First-principles data

Q: What does r²SCAN give for Y2MoN3 [Cmcm]?
A: The total magnetic moment per atom is 0.00 μB/atom.

Task: estimate the r²SCAN result for the (113) surface of VCr3Si8 [P4/mmm].
Answer: E_vac − EF 4.51 eV

Q: What does PBEsol+DMFT at 600 K with a fixed double counting, paramagnetic give for Ni2Pd3Au [P4mm]?
A: The paramagnetic DMFT band gap is 0.0 eV, the effective mass enhancement from dynamical mean-field theory is 2.00, the Sommerfeld constant per formula unit calculated within DMFT is 64.8 mJ/(mol K²), the largest DMFT instantaneous on-site magnetic moment (z component) is 1.08 μB and the largest persistent on-site moment along one axis in the paramagnetic DMFT solution is 0.50 μB.

Task: estimate the r2SCAN+rVV10 result for Bi2MnSnS6 [P-1].
Answer: formation energy from the elements -0.57 eV per atom

Task: estimate the r²SCAN result for Mo4C [P21/c].
Answer: calculated density 9.49 g/cm^3, signed distance to the hull of all other phases (positive above) 138 meV atom⁻¹, cohesion energy 5.97 eV per atom and density of states at the Fermi level 0.68 per eV per atom

Task: estimate the r²SCAN result for SrSc2O2 [C2/m].
Answer: maximum on-site magnetic moment 0.24 μB, volume magnetization μ0M 0.00 T, unsigned degree of spin polarisation at EF 0.00 % and energy of the lowest non-ferromagnetic order relative to the ferromagnetic state -11 meV per magnetic atom

Q: What does HSE06 give for calcium metaborate [P2_1]?
A: The calculated smallest valence-to-conduction band separation at the same k-point is 8.46 eV.

Q: What does PBEsol+DMFT at 600 K with a fixed double counting give for Fe4CoPd3Al8 [I4/mmm] (double counting: fixed, bands: pbesol, kelvin: 600)?
A: The DMFT magnetic-ion character of the band-edge states (lesser of the two edge values, 0 if there is no gap or a broad band defines it) is 0.00 %.

Q: What does r²SCAN give for Zr2IrPd5 [P4/mmm]?
A: The calculated density is 11.85 g/cm^3, the signed distance to the hull of all other phases (positive above) is 36 meV atom⁻¹, the cohesion energy is 5.68 eV per atom and the density of states at the Fermi level is 0.36 per eV per atom.

Q: What does r2SCAN+U give for Ti2GeO3 [Amm2]?
A: The V/N is 13.1 Å^3/atom.

Task: estimate the r²SCAN result for SrZr3CS5 [P-1].
Answer: calculated density 4.03 g/cm^3, signed distance to the hull of all other phases (positive above) 102 meV atom⁻¹, cohesion energy 5.85 eV per atom and density of states at the Fermi level 0.32 per eV per atom

Task: estimate the r²SCAN result for the (011) surface of Fe2Al9 [P21/c].
Answer: E_surf 1.43 J m⁻²

Task: estimate the r²SCAN result for Sr2Sc2Se5 [Cmc21].
Answer: calculated density 4.53 g/cm^3 and cohesion energy 4.79 eV per atom

Task: estimate the r2SCAN+rVV10 result for 1T-iron ditelluride.
Answer: total magnetic moment per atom 0.00 μB/atom

Task: estimate the r²SCAN result for VCu2Au [P6_3/mmc].
Answer: calculated density 10.61 g/cm^3, signed distance to the hull of all other phases (positive above) 190 meV atom⁻¹, cohesion energy 3.86 eV per atom and density of states at the Fermi level 0.43 per eV per atom

Q: What does r²SCAN give for Sc8MnRh7 [Pm-3m]?
A: The V/N is 16.9 Å^3/atom.

Q: What does r²SCAN give for Cr25Ge3 [P-4m2]?
A: The V/N is 13.0 Å^3/atom.

Task: estimate the r2SCAN+U result for Cs2BaFeI5F [Cm].
Answer: formation energy from the elements -1.74 eV per atom

Q: What does r²SCAN give for NaAlPo2 [I-42d]?
A: The formation energy from the elements is -0.59 eV per atom.

Task: estimate the r²SCAN result for AuScO [P4/nmm].
Answer: formation energy from the elements -2.35 eV per atom

Q: What does r2SCAN+rVV10 give for PrZrCl7 [C2/m]?
A: The calculated density is 3.14 g/cm^3 and the signed distance to the hull of all other phases (positive above) is 44 meV atom⁻¹.

Task: estimate the r²SCAN result for Ga2ZrO3 [P-31m].
Answer: total magnetic moment per atom 0.00 μB/atom

Q: What does HSE06 fit to orders give for Ba2Mn2O5 [C2] (transition: Néel)?
A: The Néel temperature in the mean-field approximation from a fit to HSE06 energies of magnetic configurations is 382 K, the paramagnetic Curie temperature θp by energy-mapping analysis with HSE06 is -207 K, the magnon bandwidth W from a fit to HSE06 energies of magnetic configurations is 62 meV and the spin-wave velocity vsw from exchange constants fitted to magnetic orders in HSE06 is 11.2 km/s.

Q: What does r²SCAN give for V3Mn [R-3m]?
A: The maximum on-site magnetic moment is 2.24 μB, the volume magnetization μ0M is 0.00 T and the unsigned degree of spin polarisation at EF is 0.00 %.

Q: What does r²SCAN give for Os7Ir3B10 [P-6m2] (spin polarisation off)?
A: The calculated density is 16.08 g/cm^3, the cohesion energy is 7.25 eV per atom and the density of states at the Fermi level is 0.241 per eV per atom.

Task: estimate the r²SCAN result for FePt2Cu [P4/mmm].
Answer: energy released in the reaction with solid sulfur 0.78 eV per S atom and first-stage gravimetric S uptake capacity 25.2 %

Task: estimate the r2SCAN+rVV10 result for B14Se5 [P2_1/m].
Answer: calculated density 3.71 g/cm^3, signed distance to the hull of all other phases (positive above) 8 meV atom⁻¹ and cohesion energy 5.53 eV per atom

Task: estimate the r²SCAN result for BaCrMoTe4 [P1] (remark: the magnetic order is undecided).
Answer: maximum on-site magnetic moment 3.17 μB, volume magnetization μ0M 0.17 T, unsigned degree of spin polarisation at EF 35 % and energy of the lowest non-ferromagnetic order relative to the ferromagnetic state 0.0 meV per magnetic atom

Task: estimate the r2SCAN+U result for Sr4Mn3O9 [P321].
Answer: total magnetic moment per atom 0.00 μB/atom

Q: What does r2SCAN+rVV10 give for NbNi2As3 [Pnma]?
A: The calculated band gap Eg is 0.00 eV.

Q: What does PBEsol give for Bi3RhZrIr3O14 [R-3m]?
A: The shear modulus is 93 GPa and the Young's modulus (Y) is 245 GPa.

Task: estimate the r²SCAN result for the (10-10) facet of Zr2Ta2CuC3 [P6_3/mmc].
Answer: E_surf 1.91 J m⁻²